DFT results

Task: estimate the G₀W₀@r²SCAN, before the exciton result for Cs2NaInH6 in P-3m1.
Answer: one-shot GW bandgap before subtracting the exciton binding energy 3.56 eV

Q: What does G₀W₀@r²SCAN, before the exciton give for Tl3BSe3 in P21/m?
A: The one-shot GW bandgap before subtracting the exciton binding energy is 1.95 eV.

Q: What does G₀W₀@r²SCAN, before the exciton give for CsPH2 in Amm2?
A: The one-shot GW bandgap before subtracting the exciton binding energy is 3.91 eV.

Q: What does G₀W₀@r²SCAN, before the exciton give for Li3Sc3Te2O12 in R3?
A: The one-shot GW bandgap before subtracting the exciton binding energy is 6.21 eV.

Task: estimate the G₀W₀@r²SCAN, before the exciton result for BBO in P21/c.
Answer: one-shot GW bandgap before subtracting the exciton binding energy 8.46 eV

Q: What does G₀W₀@r²SCAN, before the exciton give for Ba2SnOS3 in Ama2?
A: The one-shot GW bandgap before subtracting the exciton binding energy is 4.47 eV.

Q: What does G₀W₀@r²SCAN, before the exciton give for SrBeSi2N4 in P-62c?
A: The one-shot GW bandgap before subtracting the exciton binding energy is 4.73 eV.

Task: estimate the G₀W₀@r²SCAN, before the exciton result for potassium metaarsenate in Pbcn.
Answer: one-shot GW bandgap before subtracting the exciton binding energy 6.82 eV

Task: estimate the G₀W₀@r²SCAN, before the exciton result for BaMg2Mo3O12 in R-3c.
Answer: one-shot GW bandgap before subtracting the exciton binding energy 7.08 eV

Task: estimate the G₀W₀@r²SCAN, before the exciton result for barium amide in I41/amd.
Answer: one-shot GW bandgap before subtracting the exciton binding energy 4.75 eV

Task: estimate the G₀W₀@r²SCAN, before the exciton result for beta-lithium phosphate in Pmn21.
Answer: one-shot GW bandgap before subtracting the exciton binding energy 9.90 eV

Q: What does G₀W₀@r²SCAN, before the exciton give for anti-Ruddlesden-Popper Sr4P2O in I4/mmm?
A: The one-shot GW bandgap before subtracting the exciton binding energy is 2.42 eV.

Q: What does G₀W₀@r²SCAN, before the exciton give for BaAlSi5O2N7 in P1?
A: The one-shot GW bandgap before subtracting the exciton binding energy is 6.06 eV.

Task: estimate the G₀W₀@r²SCAN, before the exciton result for BaMgAsH in P3m1.
Answer: one-shot GW bandgap before subtracting the exciton binding energy 2.93 eV

Q: What does G₀W₀@r²SCAN, before the exciton give for LiClO4·H2O in C2/c?
A: The one-shot GW bandgap before subtracting the exciton binding energy is 10.17 eV.

Q: What does G₀W₀@r²SCAN, before the exciton give for NaIn4Br5 in Immm?
A: The one-shot GW bandgap before subtracting the exciton binding energy is 1.74 eV.